DFT results

Compound; Space group; Functional; Remark; Highest optical phonon frequency at Γ [1/cm]
SrLa4Ti4O15; P321; PBEsol; without LO-TO splitting; 785
RbTiF5; Pmma; r2SCAN; without LO-TO splitting; 699
Li3Sn3AsP2; P31m; r2SCAN; without LO-TO splitting; 302
ScP2O6F; I-42d; PBEsol; without LO-TO splitting; 1304
Lu2(BO3)F3; R32; r2SCAN; without LO-TO splitting; 1229
Ba3Sn2O7; I4/mmm; r2SCAN; without LO-TO splitting; 658
KBS2O8; P4/ncc; r2SCAN; without LO-TO splitting; 1410
InAlN2; Pna21; r2SCAN; without LO-TO splitting; 736